Calculated properties

r2SCAN molecular dynamics gives the recoil ejection of SiCl from the surface of Si0.5Ge0.5 (100) (2×1) dimer-reconstructed surface, one H per dimer atom, partly Cl-substituted (3.3 Cl/nm² in place of H) (kick along the outward normal to the group SiCl as a whole, which has 3 Si-Ge bonds to the surface and whose Si lies 1.93 Å below the highest atom, 1.22 nm² cell at 0 K, one trajectory after a recoil of 8.046 eV) a F_restoring on SiCl at t = 126.7 fs of 0.71 eV/Å, a F_restoring on SiCl at t = 161.9 fs of 0.45 eV/Å and a F_restoring on SiCl at t = 205.9 fs of 0.24 eV/Å. DD-PBE0 on HSE06 geometries gives substitutional tungsten on the hafnium site next to substitutional scandium on the hafnium site in HZO (HfZrO4) (Pc) (polar orthorhombic phase, Hf and Zr in alternate (001) planes, charge 0, spin 1/2, about C1 symmetry, nucleus: O with 1 W at 1.96 Å, 2 Zr at 2.13 to 2.23 Å and 1 Sc at 2.49 Å, 1.96 Å from the atom with the most spin) a ¹⁷O Fermi contact term of 2.19 MHz, a uniaxial hyperfine constant b of the oxygen-17 nucleus (A∥ = a + 2b) of -4.26 MHz, a ¹⁷O nuclear quadrupole coupling e²Qq/h of -2.51 MHz and a site spin magnetisation (Voronoi-cell integration) of 0.024 electrons. binary-encounter-Bethe (BEB) theory on G0W0 levels//ωB97X-D3(BJ) gives gaseous InH2(NEt2) (name: (diethylamido)dihydridoindium) (remark: not checked against measurements) an electron energy E_max at peak ionization cross section of 73 eV. HSE06//r2SCAN+rVV10 gives the reaction OH(surface) + 1/2 Br2(g) → Br(surface) + 1/2 O2(g) + 1/2 H2(g) on AlN(10-10) with OH singly capping each uppermost Al and H singly capping each uppermost N, 2.2 OH per nm² of which are substituted by Br (0.93 nm² cell) (remark: not checked against measurements; the starting surface has a lower form) an avg. reaction energy, zero to current coverage of 1.96 eV. r2SCAN+rVV10 gives HfO2:(Ca,Ta) in the polar Pca2₁ phase, on 3.12% and 6.25% of cation sites respectively (stress-free, one quasi-random Hf29Ta2CaO64 cell) a mass density of 10.346 g/cc and an effective polar phonon wavenumber of 309 cm-1. PBEsol on HSE06 geometries predicts that a regular C-C bond with added NH (charge +1; spin moment 1 μB; 0.1 Å into the 4H-SiC from the interface at the Si face (0001) of 4H-SiC; nearest its centre are C at 0.8 Å, N at 0.9 Å and H at 1.3 Å) in a stack of SiO2 on the polar faces of 4H-SiC (model 4) (remark: atoms' shifts narrowly missed their lab check; one small model of the interface; a bond of the stack has broken; the named bond stays whole, and another breaks) has a defect-induced C 1s BE shift in the initial-state approximation (one atom, 3.4 Å from the defect center) of 0.50 eV, a defect-induced O 1s BE shift in the initial-state approximation (one atom, 3.4 Å from the defect center) of 0.40 eV, a defect-induced chemical shift of the silicon 2p binding energy (initial state, one atom, lower-valued of 2 environments at 3.6 Å from the defect centre) of 0.54 eV, a defect-induced initial-state Si 2p binding-energy shift for one atom 3.6 Å from the defect center (higher-valued of 2 site types at that distance) of 0.72 eV, a defect-induced O 1s BE shift in the initial-state approximation (one atom, 3.7 Å from the defect center) of 0.73 eV and a defect-induced O 1s BE shift in the initial-state approximation (one atom, 3.8 Å from the defect center) of 0.56 eV. r2SCAN meta-GGA predicts that an O atom (bonded to 2 In and 2 Zn; 3.86 Å from the defect) at interstitial H (charge +1; as a hydroxyl; nearest metals Zn at 2.4 Å, Zn at 2.4 Å, Zn at 2.5 Å, Zn at 2.6 Å and In at 2.6 Å) in a-In-Zn-O (cation ratio In:Zn = 1:2) (remark: not checked against measurements; a learned potential made the glass; without the cell's charged background, about 0.2 eV higher per unit of positive charge; with the core hole its sign may differ) has an initial-state O 1s binding energy relative to the average for oxygen in the defect-free film of 0.31 eV and an initial-state contribution to the O 1s binding energy shift, referenced to the same atom with no defect present of 0.53 eV. HSE06 hybrid DFT predicts that substitutional nickel on the magnesium site in magnesium oxide (MgO) (charge 0, spin 1, about Oh symmetry, nucleus: Ni with 6 O at 2.11 Å, part of the defect and with the most spin) (remark: transition-metal guests' couplings missed their lab check; much of the isotropic part may be the PAW potential's error; the orbital term is left out, and may be large) has an A_iso(⁶¹Ni) of 74.5 MHz.